Simulation summary

Formula	Space group	Case	Functional	Result
indium monophosphide	F-43m	under [210] uniaxial tensile stress	DFT (r2SCAN)	lowest phonon frequency (over a small supercell's wavevectors without the translations, negative if imaginary, at 22.5% tensile strain) 1.47 THz
Si3N4	P63/m	β-Si3N4-type structure, in uniaxial strain normal to (0001), lateral lattice held	DFT (r2SCAN)	lowest phonon frequency (over a small supercell's wavevectors without the translations, negative if imaginary, at 21% tensile strain) 4.62 THz
gallium monoarsenide	F-43m	pulled along [100] under a steady isostatic pressure of 8 GPa, otherwise free to deform, stress and strain zeroed after pressurization	DFT (r2SCAN)	lowest phonon frequency (over a small supercell's wavevectors without the translations, negative if imaginary, at 17.5% tensile strain) 1.51 THz; lowest phonon frequency (over a small supercell's wavevectors without the translations, negative if imaginary, at 25% tensile strain) 1.08 THz
copper	Fm-3m	relaxed [111] tensile loading at a fixed hydrostatic pressure of −2 GPa, stress and strain measured from equilibrium at that pressure	DFT (r2SCAN)	lowest phonon frequency (over a small supercell's wavevectors without the translations, negative if imaginary, at 10% tensile strain) 2.02 THz